elementary step HCOOH* + * → CHOH* + O* on Ru(10-11)
functional: harmonic transition-state theory on RPBE//rev-vdW-DF2
log10 kf(200 °C) in s⁻¹: 8.9
log10 kf(300 °C) in s⁻¹: 9.8
log10 kf(400 °C) in s⁻¹: 10.4
log₁₀(k_−1/s⁻¹), reverse step, per site with θ = 1 for each reacting adsorbate, T = 300 °C: 2.5
log10 of the reactive uptake coefficient per gas-surface collision at T = 300 °C: -8.4